DFT results

wurtzite AlN with La on 16.7% of the cation sites, stress-free, one quasi-random Al40La8N48 cell by DFT-LDA (remark: the same calculation in r2SCAN+rVV10 missed its lab check) → electromechanical coupling kt² 5.0 %
wz-GaN:Li,Hf with 8.33% Li and 16.7% Hf as percentages of all cation sites, cell and ions relaxed to zero stress, single Ga$_{36}$Hf$_8$Li$_4$N$_{48}$ SQS cell by HSE06 hybrid DFT (remark: not checked against measurements) → electromechanical coupling kt² 8.0 %